Computed values

| Crystal | Space group | Method | Result |
|---|---|---|---|
| La<sub>3</sub>ScTe<sub>4</sub> | No. 65 | r2SCAN+rVV10 | density of states at the Fermi level 0.71 per eV per atom |
| Ag<sub>2</sub>GaAl | No. 160 | r²SCAN | ω<sub>p</sub> 7.72 eV; v<sub>F</sub>,rms 11.5 ×10⁵ m/s; ρλ 9.96 ×10⁻¹⁶ Ω m²; smallest principal plasma frequency 7.19 eV; maximum Drude plasma frequency 7.97 eV; product of resistivity and electron mean free path along the most favourable axis 9.04 ×10⁻¹⁶ Ω m² |
| Ba3Au2Sn3 | Cmcm | r²SCAN | computed E<sub>g</sub>^SOC 0.00 eV |
| Y<sub>3</sub>Pd<sub>4</sub>Ge<sub>4</sub> | No. 71 | r²SCAN | C<sub>11</sub> 196 GPa; C<sub>12</sub> 87.5 GPa; C<sub>13</sub> 76.2 GPa; C<sub>22</sub> 214 GPa; C<sub>23</sub> 71.3 GPa; C<sub>33</sub> 213 GPa |
| Ni<sub>3</sub>Sn<sub>4</sub> | No. 166 | r²SCAN | avg. Bader vol. (Ni) 14.5 Å3; avg. Bader vol. (Sn) 21.0 Å3 |
| BaInSn<sub>6</sub> | No. 38 | r²SCAN | number of 5s electrons per tin atom in filled states 1.6; occupied Sn 5s band centre relative to E<sub>F</sub> -6.80 eV; number of 5p electrons per tin atom in filled states 2.5; occupied Sn 5p band centre relative to E<sub>F</sub> -2.89 eV |
| orthorhombic PbZrO<sub>3</sub> | - | r²SCAN | C<sub>11</sub> 178 GPa; C<sub>12</sub> 79.1 GPa; C<sub>13</sub> 64.2 GPa; C<sub>22</sub> 257 GPa; C<sub>23</sub> 96.9 GPa; C<sub>33</sub> 235 GPa |
| RbBiSeS | R3m | r2SCAN+rVV10 | mean energy of the filled selenium 4p states measured from the valence band edge -1.41 eV; number of 3p electrons per sulfur atom in filled states 4.9; mean energy of the filled sulfur 3p states measured from the valence band edge -1.60 eV |